Calculated properties

crystal	case	method	mean anion–cation relative displacement [Å]	average dynamical charge per anion along the switching path [e]
polar orthorhombic (Pca21) Hf0.5Zr0.5O2 with La on 6.25% of the cation sites and compensating vacancies on 1.56% of the O sites	biaxially strained (+2%) (001) film, single Hf15Zr15La2O63 SQS, coherent polarization reversal, O-crossing path through Pbcm (cation planes traversed)	r2SCAN+rVV10	0.734	-2.09
wurtzite GaN doped with 16.7% Er on the cation sites	stress-free, single Ga40Er8N48 special quasirandom structure, collective polarization reversal through the hexagonal-BN-like intermediate	r2SCAN+rVV10	1.238	-2.99